Computed values

In experiments on BeB2 (hexagonal, P6/mmm), the density is 2.42 g/cm³ (theoretical density). According to r2SCAN, BeB2 (R-3m) has a crystal density of 2.52 g/cm^3, a crystal binding energy relative to isolated atoms of 5.33 eV/atom and an electronic DOS g(E_F) of 0.001 per eV per atom. At the G0W0 from r²SCAN (with r²SCAN's spin-orbit coupling added) level, monoclinic In2ZnTeS3 (P2/m, No. 10) shows a calculated direct QP gap (G₀W₀+SOC) of 1.90 eV and a calculated offset of the smallest direct gap above the band gap in G0W0 with SOC of 0.00 eV.